Calculated properties

Crystal & Case & Method & Remark & Baseline mean ICOHP per surviving O–Zr back bond, prior to modification, surface O that goes on to bond 1 added H [eV] & Mean ICOHP of the intact O–Zr back bonds after modification, for surface O bonded to 1 added H [eV] \\
\hline
hydroxylated monoclinic ZrO2(-111), with 4.5 bridging OH per nm², after adsorbing 6.0 HCl per nm² & 1.33 nm² cell & r2SCAN+rVV10 & a rebuilt layer, which a real surface needn't reach; from a provisional projection & -4.36 & -2.93 \\